{"formula": "EuPdP", "sg": "P63/mmc, No. 194", "xc": "r2SCAN", "highest mode slope [cm-1/GPa]": 5.7, "highest mode Gruneisen parameter": 1.57, "least Gruneisen parameter of modes from 50 cm-1": -0.2, "bulk modulus [GPa]": 85}